Simulation summary

- Ga4AlP2Sb3 (R3m): DFT (LDA) ΔE$_{f}$ -0.17 eV atom⁻¹